Calculated properties

* Y-Ni-Zn compound Y3Ni2Zn [#123]: DFT (r2SCAN) ρλ along the worst axis 23.1 ×10⁻¹⁶ Ω m²
* Pd-Ag-Bi compound Pd9AgBi2 [#123]: DFT (r2SCAN) ρλ along the worst axis 22.9 ×10⁻¹⁶ Ω m²
* rhodium nickel germanide Rh2NiGe [#69]: DFT (r2SCAN) ρλ along the worst axis 14.8 ×10⁻¹⁶ Ω m², current spin polarization 30 %
* strontium gold silicide SrAu2Si [#63]: DFT (r2SCAN) ρλ along the worst axis 37.0 ×10⁻¹⁶ Ω m²
* Ti-Nb-Fe compound TiNbFe2 [#123]: DFT (r2SCAN) ρλ along the worst axis 8.53 ×10⁻¹⁶ Ω m², current spin polarization 41 %
* lanthanum copper germanide La2Cu2Ge3 [#63]: DFT (r2SCAN) ρλ along the worst axis 122 ×10⁻¹⁶ Ω m²
* zirconium vanadium boride ZrVB4 [#55]: DFT (r2SCAN) ρλ along the worst axis 41.1 ×10⁻¹⁶ Ω m²
* CaRuGa2 [Pnma]: DFT (r2SCAN) ρλ along the worst axis 41.5 ×10⁻¹⁶ Ω m²